Hf₂Te₃S₃, point defect V_Te⁰ (next to 1 S) in a sheet, supercell of 32 atoms / WC (remark: doubtful) / WF: 5.03 eV
(0001) Ti₃N₂ surface in #167, thickness t = 4.8 Å / BLYP / WF: 4.32 eV
Cu (copper), slab cut parallel to the (0001) plane, ~15 Å thick, outermost Cu replaced by Au / DFT (PBE) / WF: 4.98 eV
(100) PtNiSi₂ surface in #31, thickness t = 7.0 Å / RPBE / WF: 4.70 eV
Ga (gallium) in #166, (0001) surface, thickness t = 6.1 Å / DFT (r2SCAN) (remark: doubtful) / WF: 4.14 eV [experimental value: Ga (phase not stated): work function 4.2 eV (polycrystal or average over low-index faces)]
(010) TiIrSi₂ surface in #26, thickness t = 9.3 Å / DFT (PBEsol) / WF: 4.81 eV
(112̄0) AgCuAl₃ surface in #156, thickness t = 6.3 Å / DFT-LDA / WF: 4.67 eV
NbMoS₄ in #12, atomically thin sheet, 2-layer stack / DFT-LDA / WF: 6.29 eV
(112̄0) LiNiSSe surface in #156, thickness t = 5.2 Å / PBE+rVV10L / WF: 4.79 eV
B2NP in R3m, (11-20) surface, 4.3 Å film / DFT-LDA / WF: 5.69 eV
NbV, slab cut parallel to the (010) plane, approximately 14 Å thick, {110} in cubic notation / DFT (PBEsol) / WF: 4.56 eV
Pd (palladium), slab cut parallel to the (001) plane, ~10 Å thick, outermost Pd replaced by Au / DFT (PBEsol) / WF: 5.38 eV
BiSbTe₃, point defect As_Te (next to 2 Bi and 1 Sb) in a sheet, 1 of 12 replaced / optB88-vdW / WF: 5.33 eV
(100) ZrNiSi₂ surface in #31, thickness t = 3.8 Å / DFT (PBEsol) / WF: 4.42 eV
(112̄0) Al₄BiAs₂Sb surface in #160, thickness t = 6.4 Å / PBE+D3 (remark: doubtful) / WF: 4.71 eV
(112̄0) TiMoN₂ surface in #187, thickness t = 4.3 Å / DFT (PBE) / WF: 3.58 eV